Computed values

With mBEEF, we obtain for FeCo2GaC (space group P4/mmm) a magnetic moment of 0.79 μB per atom.